Calculated properties

Crystal & Space group & Case & Theory & Remark & Result \\
\hline
monoclinic HfO2 & P21/c & Sc on Hf's site next to W on Hf's site, charge +1, atom: O with 1 W at 1.86 Å, 1 Hf at 2.18 Å and 1 Sc at 2.30 Å, 1.9 Å from the defect & r2SCAN & - & ground-state q_Bader(O) -1.14 e; Δq_Bader(O) relative to the pristine bulk 0.15 e \\
gas-phase ligand exchange between W(CH3)6 and SiH2Cl2 to form W(CH3)5Cl and SiH2ClCH3 & - & - & ωB97X-D3(BJ) & - & R_W–C (reacting bond in reactant 1) 2.13 Å; Mayer bond order (MBO) of the reactive W–C bond in the first reactant 1.09; Hirshfeld stockholder charge of the first reactant's tungsten atom 0.64 e; reacting Si-Cl bond distance in reactant 2 2.04 Å; Mayer bond order (MBO) of the reactive Si–Cl bond in the second reactant 1.18; Hirshfeld charge of the silicon atom in the second reactant 0.35 e \\
NbN & Fm-3m, #225 & in uniaxial strain normal to (111), lateral lattice held & r2SCAN & in r2SCAN the structure is unstable, or nearly so, even before it's strained & interatomic distance of the most elongated Nb-N neighbor pair at 33% strain in tension 2.472 Å; interatomic distance of the most elongated Nb-N neighbor pair at 36% strain in tension 2.498 Å; interatomic distance of the most elongated Nb-N neighbor pair at 39% strain in tension 2.525 Å; interatomic distance of the most elongated Nb-N neighbor pair at 42% strain in tension 2.552 Å; interatomic distance of the most elongated Nb-N neighbor pair at 45% strain in tension 2.579 Å; interatomic distance of the most elongated Nb-N neighbor pair at 48% strain in tension 2.607 Å \\
Mg_1 on Os(0001) & - & - & transition-state theory on r2SCAN+rVV10 & this method missed its lab check on barriers; only a scale, as the barrier is under 3 kT & site-to-site jump frequency per path along the easiest direction at 250 °C 2.8e+11 s⁻¹; site-to-site jump frequency per path along the easiest direction at 400 °C 4.7e+11 s⁻¹ \\
aqueous conversion of [Ru(NH3)3(H2O)4]⁴⁺ (capped trigonal prismatic, singlet) to [Ru(NH3)3(H2O)3]⁴⁺ (octahedral, triplet) & - & balanced by liquid water & PBE0-D3(BJ)/SMD//B3LYP-D4 with no outer waters & not checked against measurements & standard ΔG at 25 °C -42.5 kJ mol⁻¹ \\
an extra Nb atom in amorphous ZrB2 & - & relaxed from the largest voids, mean over sites & r2SCAN & a learned potential made the glass & Bader charge of Nb at its equilibrium site 0.86 e; Bader volume of Nb at rest 15.0 Å^3; local moment on the Nb atom at its resting site 0 μ_B; distance from Nb to its nearest neighbor at rest 2.26 Å \\
reaction Mo(PhEt)2* → Mo(cyclo[C(CHCH3)CHCHCHCHCH])(PhEt)* + H* on Mo(110) precovered with 4.6 NH per nm² & - & 1.75 nm² cell, PhEt: ethylbenzene & optB88-vdW//rev-vdW-DF2 & the same calculation in rev-vdW-DF2 missed its lab check on clean surfaces' barriers; the barrier may be far too high, as the path may not begin at the reactant's lowest pose & forward barrier E_a,fwd, referenced to the adsorbed reactant 0.47 eV \\
AlN & - & Y–vacancy complex (Y_Al–V_N), charge 0, spin 1/2, about Cs symmetry, nucleus: Y with 4 N at 2.16 to 2.85 Å, part of the defect and with the most spin & DD-PBE0 on HSE06 geometries & hardly checked against measurements for such a metal; the orbital term is left out, and may be large; the isotropic part lacks core polarization & A_iso(⁸⁹Y) -6.12 MHz; A_dip(⁸⁹Y) (A∥ = A_iso + 2A_dip) -6.56 MHz \\
amorphous In-Ga-Zn oxide (In:Ga:Zn = 2:1:3) & - & O atom (bonded to 3 In and 1 Zn; 3.55 Å from the defect) at an O vacancy with one H 2.2 Å away (charge -1; as H on metal; the missing O was bonded to 1 Ga and 2 Zn; the metals nearest to the vacant site are In at 1.6 Å, In at 1.8 Å, Ga at 2.5 Å, Zn at 2.6 Å and Zn at 3.2 Å) & LAK on r2SCAN geometries & such values missed their lab check; a learned potential made the glass; the structure isn't a minimum in HSE06; metals trap two of the electrons, and in HSE06 such forms are almost never as stable as charge +1; includes a lasting rearrangement of the glass & ¹⁷O quadrupole coupling constant (C_Q) 1.73 MHz \\
fluorine at the coincidence-lattice interface between Cu(111) and the C-terminated (-1-1-1) face of cubic 3C-SiC & - & substituting on the most open Cu site, one solute atom per 0.72 nm², matched at 13:9 surface cells, rotated by 13.9°, SiC strained by -1.4% and -1.4% & r2SCAN & not checked against measurements; an idealized interface, with no sites tried inside the SiC & E_seg relative to a substitutional site in bulk Cu (negative if bound) 0.00 eV \\
amorphous In-Ga-Zn-O (In:Ga:Zn = 2:1:2) & - & O atom (bonded to 1 In, 1 Ga and 2 Zn; 3.94 Å from the defect) at interstitial H (charge -1; as a hydroxyl; nearest metals Zn at 2.5 Å, In at 2.7 Å, In at 2.8 Å, In at 3.0 Å and Zn at 3.1 Å) & r2SCAN & such values missed their lab check; a learned potential made the glass; metals trap two of the electrons, and in HSE06 such forms are almost never as stable as charge +1; includes a lasting rearrangement of the glass & ¹⁷O quadrupole coupling constant (C_Q) 1.56 MHz; electric field gradient asymmetry parameter 0.68 \\
reaction Ni(CH2CHCH2)* + H* → Ni* + CH3CHCH2* on Ni(111) & - & - & r2SCAN+rVV10//rev-vdW-DF2 & this method puts whole depositions too far uphill & energy change of the surface reaction, each species adsorbed on its own 0.25 eV \\
molecular O2 at an interstitial site in a-In-Zn-O (In:Zn atomic ratio 1:5) & - & - & HSE06 & a learned potential made the glass; not checked against measurements, and a related check on crystals missed & standard deviation across sites adjacent to voids of the effective correlation energy U 0.59 eV \\
amorphous Ga-Zn oxide (Ga:Zn = 1:5) & - & Zn atom (bonded to 4 O; to 5 O without the defect; 2.77 Å from the defect) at interstitial H (charge -1; as H on metal; nearest metals Zn at 1.6 Å, Zn at 1.6 Å, Zn at 2.8 Å, Zn at 2.9 Å and Zn at 3.2 Å) & r2SCAN & such values missed their lab check; a learned potential made the glass; usually not the lowest form at this charge; includes a lasting rearrangement of the glass; the sign means little, as η is near 1 & C_Q(⁶⁷Zn) -26.6 MHz; electric field gradient asymmetry parameter 0.95 \\
a-GeSe & - & reaction Ge-Ge + HCl → Ge-Cl + H-Ge of one molecule with one Ge-Ge bond, at one 2.47 Å bond picked as typical, with the attacked Ge bonded to 2 Se and 2 Ge, and the leaving Ge to 2 Se and 2 Ge at angles of 91°, 102° and 151° to the bond & rev-vdW-DF2 on r2SCAN+rVV10 geometries & not checked against measurements; a learned potential made the glass & pre-reactive complex energy relative to the separated reactants (free molecule and empty glass) -0.39 eV \\
amorphous In-Ga-Zn-O (In:Ga:Zn = 10:1:1) & - & O vacancy (charge 0) & r2SCAN & not checked against measurements; a learned potential made the glass; with the core hole its sign may differ; some sites may ionize in a larger cell; some sites aren't minima in HSE06; some sites include a lasting rearrangement of the glass & mean of 26 per-site averages of the initial-state O 1s XPS binding energy shift for oxygen within 4 Å of the defect, with respect to the same atoms in its absence 0.04 eV; O 1s core-level shift ΔE_B in the initial-state approximation, averaged over all O within 4 Å of the defect and referenced to those atoms without the defect (lowest value among 26 sites) -0.07 eV; defect-induced change in the average initial-state 1s binding energy of the same oxygen atoms within 4 Å of the defect (maximum across 26 sites) 0.17 eV; 1σ of ΔE_B(O 1s, initial state) over 26 sites, each averaged over O within 4 Å of the defect, referenced to those atoms without the defect 0.06 eV \\
the aqueous reaction NH2OH + Ge(SiH3)4 → Ge(ONH2)(SiH3)3 + SiH4 & - & undissociated molecules at 1 mol/L in pure water, no explicit solvent & DLPNO-CCSD(T)/CBS//B3LYP-D4 plus ωB97M-V/SMD solvation & checked against only a few measurements & ΔG of reaction (25 °C) 27.2 kJ mol⁻¹ \\
bixbyite In2O3 & - & Au incorporated on the In sublattice (Au_In), on the In site with 6 O neighbours at a mean 2.18 Å, net spin 1 μB at charge +1 and 0 μB at charge 0, in a metastable form at charge 0 & DD-r2SCAN & one charge is never the lowest (negative U) & mass-weighted displacement ΔQ between charge states +1 and 0 2.93 amu^½ Å; max. atomic displacement, +1/0 0.36 Å \\
As vacancy with 2 H atoms added near the interface between Al2O3 and cation-terminated In0.5Ga0.5As(001) & - & 2.0 Å into the In0.5Ga0.5As from interface 1, the upper cation-terminated (001) face of In0.5Ga0.5As against Al2O3 & TASK & one site in one model; a metastable level in HSE06; the passivant doesn't stay bonded at the defect; includes a wider rearrangement of the stack; its depth differs with its charge; the same calculation in HSE06 missed its lab check & (+3/+2) charge transition level above the VBM of In0.5Ga0.5As 0.24 eV \\
α-quartz SiO2(10-10) surface with 7.6 vicinal silanols/nm² & - & band of the O-H stretch of hydrogen-bonded OH bonded to Si (3 modes per cell) at the reacting site before the step O-H* + HfCl4 → O-HfCl3* + HCl, 1.3 nm² cell & PBEsol & such values missed their lab check in r2SCAN+rVV10 & harmonic freq. (intensity-weighted avg.) 3125 1/cm \\
Zr(MeCp)2(CH3) adsorbed on Al-terminated D023-ZrAl3(110) & - & - & RPBE//rev-vdW-DF2 & the same calculation in rev-vdW-DF2 missed its lab check; some starts fell apart, so it may be short-lived & energy of formation from Zr(s), CH4(g) and H2(g) 13.25 eV \\
unsupported ultrathin film of rutile-phase GeO2 (P42/mnm) consisting of 4 cation planes parallel to (110) & - & 2×1 cell, with 2 NH3 taken up on each face per 36 Å² cell & one-shot HSE06 on r2SCAN+rVV10 orbitals and geometries & not checked against measurements; sensitive to the arrangement of H & shift in bulk-based ionization potential from the bare-slab value (averaged over both surfaces) -2.66 eV \\
amorphous Al2O3 on amorphous SiO2 & - & O atom (bonded to 2 Si at 1.60 to 1.61 Å with an angle of 150°; 2.4 Å from the defect's centre; 6.4 Å into the amorphous SiO2 from the other interface) at an O vacancy (charge 0; 5.9 Å into the amorphous SiO2 from the interface) in a stack & PBEsol ΔSCF on HSE06 geometries & atoms' shifts narrowly missed their lab check; one small model of the interface; includes this model's interface dipole & O 1s core-level shift with respect to the mean binding energy in the interior of a-Al2O3 without the defect 0.44 eV; initial-state part of ΔE_B(O 1s) w.r.t. the mean E_B of interior sites in amorphous Al2O3 with the defect absent 0.04 eV; final-state shift ΔE_FS(O 1s) vs. the mean line inside a-Al2O3 without the defect 0.40 eV \\
Ga7AlAs8 & F-43m & Pt on Al's site, an ordered alloy, with the pure elements as reservoirs & r2SCAN with HSE06 band edges & not checked against measurements & defect formation energy at mid-gap 2.28 eV; q minimizing the formation energy E_f(q) at E_F = E_g/2 above the VBM 0.00 e \\
reaction Ir(cod)(Cp)* + O* → Ir(cyclo[CCHCHCHCH])(cod)* + OH* on Ir(100) & - & cod: 1,5-cyclooctadiene & harmonic transition-state theory on optB88-vdW//rev-vdW-DF2 & the same calculation in rev-vdW-DF2 missed its lab check on barriers; a lower minimum lies just before the saddle & log10 of the forward rate constant in site⁻¹ s⁻¹ at 200 °C and unit coverages 8.7; log10 of the forward rate constant in site⁻¹ s⁻¹ at 300 °C and unit coverages 9.4; log10 of the forward rate constant in site⁻¹ s⁻¹ at 400 °C and unit coverages 9.8 \\
P on Si's site with added H near the interface of nitrided SiO2 on the polar faces of 4H-SiC & - & 0.7 Å into the 4H-SiC from interface 1, the Si face, (0001), of 4H-SiC against nitrided SiO2 & r2SCAN & one site in one model; not checked against measurements & binding energy relative to an isolated H atom (positive if bound) with the Fermi level at the 4H-SiC valence band maximum 2.82 eV; BE w.r.t. free H atom (positive = bound, midgap E_F in 4H-SiC) 3.03 eV; BE w.r.t. free H atom (positive = bound, E_F at 4H-SiC CB edge) 4.33 eV \\
polar orthorhombic (Pca21) HfO2 with La on 6.25% of the cation sites and H on 3.12% of the anion sites & - & stress-free, one quasi-random Hf30La2O62H2 cell, uniform polarization reversal with the polar and spacer layers swapping roles & LDA & not checked against measurements & energy of the polarization-reversed state with respect to the starting state, for a fixed dopant arrangement 36.2 meV per formula unit; ferroelectric polarization P_s along c, half of the total reversal 2P_s 53.0 μC/cm2 \\
RuAl(110)/FE-ZrO2(001) (Pca2_1)/RuAl(110) junction at zero bias (short circuit) & - & 8 cation planes thick, CsCl-type RuAl strained to fit the film, abrupt single-domain model, polarization counted from cubic fluorite, polarized from bottom to top, with one O moved from the film's outermost layer into the electrode at the bottom interface, one per 80 Å², neutral cell, planes counted from the interface that the polarization points away from & r2SCAN+rVV10 & not checked against measurements & local density of states at the Fermi energy in cation plane 1 0.060 per eV per cation; local density of states at the Fermi energy in cation plane 2 0.0029 per eV per cation; local density of states at the Fermi energy in cation plane 3 0.00022 per eV per cation; local density of states at the Fermi energy in cation plane 4 1.7e-05 per eV per cation; local density of states at the Fermi energy in cation plane 5 3.9e-05 per eV per cation; local density of states at the Fermi energy in cation plane 6 0.00047 per eV per cation \\
low-density amorphous InGaZnO4 (5.24 g/cm³) & - & O atom (bonded to 2 In and 2 Ga; to 2 In and 1 Ga without the defect; 3.34 Å from the defect) at interstitial H (charge +1; as a hydroxyl; nearest metals Ga at 2.4 Å, Ga at 2.6 Å, In at 2.8 Å, In at 3.1 Å and Zn at 3.3 Å) & HSE06 on r2SCAN geometries & such values missed their lab check; a learned potential made the glass; includes a lasting rearrangement of the glass & ¹⁷O quadrupole coupling constant (C_Q) 3.18 MHz \\
cubic Y2O3 & Ia-3 & vanadium (V, which isn't a vacancy) on Y's site, charge -1, spin 3/2, on the Y site with 6 O at a mean 2.28 Å, about S6 symmetry, nucleus: Y with 6 O at 2.23 to 2.33 Å, 3.45 Å from the atom with the most spin, mean of 6 alike & HSE06 & - & N↑ − N↓ in the atom's Voronoi cell 0.001 electrons; d contribution to the site's PAW-sphere spin magnetisation 0.001 electrons; atomic f spin population ρ_f (PAW sphere) 0.001 electrons \\
shorted capacitor of polar (Pca21) Hf0.5Zr0.5O2 (001) on Ti-ended TiN(111) and under Ta-ended TaN(111) & - & 8 cation planes thick, ordered alloy, rock-salt TiN and rock-salt TaN strained to fit the film, abrupt single-domain model, polarization counted from cubic fluorite, polarized toward the top interface & LDA on r2SCAN+rVV10 geometries & the same calculation in HSE06 missed its lab check & electron barrier height for polarization directed away from the interface 0.80 eV; electron Schottky barrier height with polarization pointing toward the interface 1.52 eV; hole SBH at the interface on the tail side of the polarization vector 3.21 eV; hole Schottky barrier height with polarization pointing toward the interface 2.48 eV \\
rhombohedral LaAlO3 & R-3c & interstitial H next to interstitial H, charge +2, Ci symmetry, local vibrational mode: the 3rd highest of 5, shared by the defect's H and H & r2SCAN & - & fraction of the mode's kinetic energy on one of the two H atoms of the defect 0.50; modal KE fraction on the other defect H 0.48; vibration angle from the c-axis for one of the two defect H atoms 57 ° \\